First-principles data

1. monoclinic HfO2 (P21/c), Si on Hf's site, charge +1, spin 1/2, about C1 symmetry: r²SCAN on HSE06 geometries spin population summed over all Hf atoms -0.02 electrons, spin population summed over all O atoms 1.03 electrons, spin population summed over all Si atoms -0.01 electrons